Task: estimate the r²SCAN+rVV10 result for the (101̄2) face of Sc₃Sb₂S (P3̄m1).
Answer: work function Φ 3.72 eV

Task: estimate the r²SCAN+U result for V₄Hf₃O₁₆ (P1̄).
Answer: average volume per atom 11.1 A^3/atom

Q: What does r²SCAN+rVV10, with independent particles give for Os₁₃Ag₈Te₂₆ (C2/m) (gap: HSE06, wavelength: 365, period: 100, width: 30, height: 150)?
A: The optical constant n of the film at a wavelength of 365 nm is 3.46 and the film extinction coefficient at 365 nm is 2.36.

Task: estimate the HSE06+D3 result for TaZrN₃ (R3̄).
Answer: calculated energy band gap 2.65 eV

Q: What does r²SCAN+rVV10 give for the (111) face of TlGeTe₂ (I4/mcm)?
A: The E_surf is 0.34 J m-2.

Task: estimate the r²SCAN result for Na3MgAs (P4/nmm).
Answer: average volume per atom 29.2 A^3/atom

Task: estimate the r²SCAN result for PtCa₄O₆ (R3̄c).
Answer: magnetic moment 0.00 μ_B/atom

Task: estimate the r²SCAN+rVV10 result for Sb₄Se₅S (P2₁/m).
Answer: bulk modulus 26 GPa